Simulation summary

| formula | method | remark | result |
|---|---|---|---|
| ZrNI on PbI2 | r2SCAN+rVV10 | - | interlayer binding energy 10.9 meV Å⁻²; d<sub>interlayer</sub> 3.80 angstrom; interfacial dipole step ΔV -0.00194 eV |
| vertical MoSSe/MoSi<sub>2</sub>N<sub>4</sub> heterostructure of monolayers | r2SCAN+rVV10 | - | interlayer binding energy 19.0 meV Å⁻²; d<sub>interlayer</sub> 3.38 angstrom; interfacial dipole step ΔV 0.140 eV |
| vertical MoSe<sub>2</sub>/MgAl<sub>2</sub>Se<sub>4</sub> heterostructure of monolayers | r2SCAN+rVV10 | - | interlayer binding energy 14.1 meV Å⁻²; d<sub>interlayer</sub> 3.55 angstrom; interfacial dipole step ΔV 0.102 eV |
| vertical HfNI/In2Se3-oct heterostructure of monolayers | r2SCAN+rVV10 | unreliable, as it has next to no gap | interlayer binding energy 15.1 meV Å⁻²; d<sub>interlayer</sub> 3.64 angstrom |